We ran PBEsol on MgZnZr6O2 (Fm-3m) (remark: doubtful: the cell and its end members may not have kept one structure) and found that its energy of mixing from MgZr3O and ZnZr3O in the Pm-3m structure is 7.316 meV/atom.